Calculated properties

| compound | system | functional | remark | length of the newly formed Ge–I bond in the product [angstrom] |
|---|---|---|---|---|
| (2×1) Si0.5Ge0.5(100) with one hydrogen atom chemisorbed on each atom of the surface dimers | etch step (*Ge)2(*SiH)Ge• + CF3I(g) → (*Ge)2(*SiH)GeI + CF3(g) (the dangling bond taking I from CF3I), A_cell = 1.22 nm² | r2SCAN+rVV10 | one random arrangement of the alloy | 2.56 |